{"formula": "pristine Cu(111)", "case": "surface Cu atom (bonded to 9 Cu, and to O of the adsorbate; 0.1 Å above the adsorbate-free surface's top heavy atom; one of 6 alike) beside reacted O3 (split into O2 (on Cu) and O (on Cu)), surface coverage 1.14 nm⁻²", "xc": "r2SCAN ΔSCF on r2SCAN+rVV10 geometries", "remark": "other products may be lower", "Cu 2p3/2 core-level binding energy relative to EF (calibrated against one experimental peak) [eV]": 932.41, "copper 2p3/2 core-electron binding energy shift (ΔCEBE) from the same level in the substrate [eV]": -0.39, "Cu 2p3/2 BE shift from the substrate line (initial-state part only) [eV]": -0.26, "final-state component of the Cu 2p3/2 CLS (referenced to the substrate line) [eV]": -0.13}